{"compound": "gas-phase reaction O3 → O2 + O", "method": "CCSD(T)//PBE0-D3(BJ)", "remark": "not checked against measurements; the program warned about an electronic state", "reaction enthalpy at 298 K [kJ/mol]": 97.5}
{"compound": "gas-phase reaction Si(NMe2)3(NEt2) → SiH(NMe2)3 + EtN=CHMe", "method": "r2SCAN-D4//PBE0-D3(BJ)", "remark": "not checked against measurements", "reaction enthalpy at 298 K [kJ/mol]": 139.7}
{"compound": "the gas-phase abstraction Al(CH3)3 + CH3 → Al(CH2)(CH3)2 + CH4", "method": "r2SCAN-D4//ωB97X-D3(BJ)", "reaction enthalpy at 298 K [kJ/mol]": -25.9}
{"compound": "the gas-phase protolysis Rh(CH2CHCH2)3 + (CH3)2NNH2 → Rh(CH3N(CH3)NH)(CH2CHCH2)2 + CH3CHCH2", "method": "ωB97M-V//ωB97X-D3(BJ)", "remark": "this method missed its lab check on transition metals' reaction enthalpies", "reaction enthalpy at 298 K [kJ/mol]": 19.1, "Gibbs energy of reaction at 100 °C and 1 bar [kJ/mol]": 20.2, "Gibbs energy of reaction at 200 °C and 1 bar [kJ/mol]": 20.7, "Gibbs energy of reaction at 300 °C and 1 bar [kJ/mol]": 21.3, "Gibbs energy of reaction at 400 °C and 1 bar [kJ/mol]": 21.9}
{"compound": "gas-phase reaction SiCl3OC(CH3)(CHC(CH3)(O)) → CH3C(O)CHCCH2 + SiCl3OH", "method": "r2SCAN+rVV10//PBE0-D3(BJ)", "remark": "not checked against measurements", "reaction enthalpy at 298 K [kJ/mol]": 140.3}
{"compound": "gas-phase reaction Ni(Me-amd)2 → Ni(Me-amd)(CH3) + CH3NCNCH3", "system": "Me-amd: N,N'-dimethylacetamidinate", "method": "rev-vdW-DF2//PBE0-D3(BJ)", "remark": "not checked against measurements; a ground state's spin is unsure", "reaction enthalpy at 298 K [kJ/mol]": 272.5}
{"compound": "the gas-phase ligand exchange MoBr4 + Si2H6 → MoHBr3 + SiH3SiH2Br", "method": "r2SCAN-D4//ωB97X-D3(BJ)", "remark": "not checked against measurements", "reaction enthalpy at 298 K [kJ/mol]": 41.1}
{"compound": "the gas-phase reaction Si(OCH3)3(CH2CH2CH3) + SiH(NH2)3 → SiH(OCH3)2(CH2CH2CH3) + Si(NH2)3(OCH3)", "system": "second reactant: a molecular model of a hydride on nitride; surface modeled: silicon nitride", "method": "ωB97M-V//ωB97X-D3(BJ)", "remark": "not checked against measurements", "reaction enthalpy at 298 K [kJ/mol]": 1.9, "Gibbs energy of reaction at 100 °C and 1 bar [kJ/mol]": -2.6, "Gibbs energy of reaction at 200 °C and 1 bar [kJ/mol]": -3.9, "Gibbs energy of reaction at 300 °C and 1 bar [kJ/mol]": -5.2, "Gibbs energy of reaction at 400 °C and 1 bar [kJ/mol]": -6.5}
{"compound": "the gas-phase reaction Al(CH2CHCH2)(CH3)2 → Al(CH3) + CH3CH2CHCH2", "method": "optB88-vdW//PBE0-D3(BJ)", "remark": "not checked against measurements", "reaction enthalpy at 298 K [kJ/mol]": 157.1}
{"compound": "gas-phase abstraction reaction of H atoms with PtCl₂(CO)₂ to give PtCl(CO)₂ and HCl", "method": "CCSD(T)//ωB97X-D3(BJ)", "remark": "the same calculation in ωB97M-V missed its lab check on transition metals' reaction enthalpies; strong spin-orbit coupling is left out", "reaction enthalpy at 298 K [kJ/mol]": -103.8}
{"compound": "gas-phase reaction HCl + cyclo[OSiH2OSiH2] → HOSiH2OSiH2Cl", "system": "second reactant: a molecular model of a siloxane ring of two Si; surface modeled: silica", "method": "PBE0-D3(BJ)//ωB97X-D3(BJ)", "remark": "not checked against measurements", "reaction enthalpy at 298 K [kJ/mol]": -123.6}
{"compound": "gas-phase reaction SiH4 + HF → SiH3F + H2", "method": "ωB97M-V//PBE0-D3(BJ)", "reaction enthalpy at 298 K [kJ/mol]": -110.1, "Gibbs energy of reaction at 298 K and 1 bar [kJ/mol]": -107, "Gibbs energy of reaction at 500 K and 1 bar [kJ/mol]": -106, "Gibbs energy of reaction at 700 K and 1 bar [kJ/mol]": -105}